crystal	space group	method	result
layered perovskite RbLaNb$_{2}$O$_{7}$	Imma, #74	r²SCAN	niobium 4d occupation number per atom 2.5; Nb 4d-band center vs. VBM (occupied states) -3.52 eV; oxygen 2p occupation number per atom 4.8; O 2p-band center vs. VBM (occupied states) -2.09 eV
Ru$_{3}$Rh$_{3}$Pt	P6$_{3}$/m, #176	r²SCAN	ruthenium 4d occupation number per atom 7.1; Ru 4d-band center vs. E$_{F}$ (occupied states) -3.28 eV; rhodium 4d occupation number per atom 8.1; Rh 4d-band center vs. E$_{F}$ (occupied states) -3.30 eV; platinum 5d occupation number per atom 8.7; Pt 5d-band center vs. E$_{F}$ (occupied states) -4.59 eV
monoclinic NbWTe4	Cm, no. 8	r2SCAN+rVV10	niobium 4d occupation number per atom 4.4; Nb 4d-band center vs. E$_{F}$ (occupied states) -2.27 eV; tungsten 5d occupation number per atom 5.1; W 5d-band center vs. E$_{F}$ (occupied states) -2.44 eV; tellurium 5s occupation number per atom 1.8; Te 5s-band center vs. E$_{F}$ (occupied states) -11.32 eV
monoclinic Ce4RuAt5	C2/m, no. 12	r2SCAN+rVV10	astatine 6p occupation number per atom 5.2; At 6p-band center vs. VBM (occupied states) -3.97 eV
SmPS$_{4}$	I4$_{1}$/acd, #142	r²SCAN	samarium 5d occupation number per atom 1.7; phosphorus 3p occupation number per atom 2.8; sulfur 3p occupation number per atom 4.6; S 3p-band center vs. VBM (occupied states) -2.19 eV
Yb(IO$_{3}$)$_{3}$	P2$_{1}$/c, #14	r²SCAN	oxygen 2p occupation number per atom 4.9; O 2p-band center vs. VBM (occupied states) -2.22 eV
Ba2SrLaSe4	P2/m	r2SCAN+rVV10	barium 5p occupation number per atom 6.0; Ba 5p-band center vs. E$_{F}$ (occupied states) -14.46 eV; lanthanum 5d occupation number per atom 2.0; lanthanum 4f occupation number per atom 0.2; La 4f-band center vs. E$_{F}$ (occupied states) -3.18 eV; selenium 4p occupation number per atom 5.2
Ta$_{3}$Mo$_{13}$	Amm2, #38	r²SCAN	tantalum 5d occupation number per atom 3.9; Ta 5d-band center vs. E$_{F}$ (occupied states) -2.57 eV; molybdenum 4d occupation number per atom 5.2; Mo 4d-band center vs. E$_{F}$ (occupied states) -2.71 eV